Calculations on substitutional Be on the Ga site (BeGa) in wurtzite GaN (P6<sub>3</sub>mc) (charge 0, spin 1/2, about C3v symmetry, nucleus: N with 4 Ga at 1.95 Å, 2.99 Å from the atom with the most spin, mean of 3 alike) with HSE yield a ¹⁴N Fermi contact hyperfine constant of 4.08 MHz, a dipolar hyperfine coupling T of ¹⁴N (A∥ = A<sub>iso</sub> + 2T) of 2.50 MHz, a C<sub>Q</sub>(¹⁴N) of 0.21 MHz, an EFG asymmetry parameter η of 0.32, a Voronoi spin population of the atom of 0.043 electrons and a site-projected net spin of s character (PAW sphere) of 0.002 electrons. Calculations on the N-N pair (NO–NO) in alpha-quartz GeO<sub>2</sub> (charge -1, spin 1/2, about C1 symmetry, nucleus: N with 2 Ge at 1.81 Å, part of the defect and with the most spin) with PBEsol on HSE06 geometries (remark: this charge is never the stable one) yield a ¹⁴N Fermi contact hyperfine constant of 17.6 MHz, a dipolar hyperfine coupling T of ¹⁴N (A∥ = A<sub>iso</sub> + 2T) of 33.9 MHz, a C<sub>Q</sub>(¹⁴N) of -3.27 MHz and a Voronoi spin population of the atom of 0.738 electrons. With r2SCAN on HSE06 geometries, we obtain for substitutional Na on the Al site (NaAl) in wurtzite AlN (P6<sub>3</sub>mc) (charge -1, spin 1/2, about Cs symmetry, nucleus: N with 4 Al at 1.88 to 1.90 Å, 2.83 Å from the atom with the most spin, mean of 2 alike) (remark: in a test radical the isotropic part was over 25% off the all-electron value) a ¹⁴N Fermi contact hyperfine constant of 4.43 MHz and a dipolar hyperfine coupling T of ¹⁴N (A∥ = A<sub>iso</sub> + 2T) of 2.94 MHz. Calculations on the Mg-H pair (Mg<sub>B</sub>–H<sub>i</sub>) in cubic BN (charge +1, spin 1/2, about Cs symmetry, nucleus: N with 3 B at 1.52 Å and 1 Mg at 1.86 Å, with the most spin) with HSE (remark: probably depends on the cell's size) yield a ¹⁴N Fermi contact hyperfine constant of 15.3 MHz, a dipolar hyperfine coupling T of ¹⁴N (A∥ = A<sub>iso</sub> + 2T) of 18.8 MHz, a Voronoi spin population of the atom of 0.327 electrons, a site-projected net spin of s character (PAW sphere) of 0.010 electrons and a p contribution to the site's PAW-sphere spin magnetisation of 0.249 electrons.